Computed values

Rb<sub>3</sub>TlPu<sub>2</sub>O<sub>9</sub> in P-3m1, trigonal
functional: r2SCAN+U
heat of formation: -2.10 eV per atom

GeRuTe in P2<sub>1</sub>/c, monoclinic
functional: DFT-r2SCAN
heat of formation: -0.26 eV per atom